With MACE-MPA-0 (machine-learned potential), we obtain for Co3Pd3Sn2 (R3m) an E_form of -0.09 eV per atom.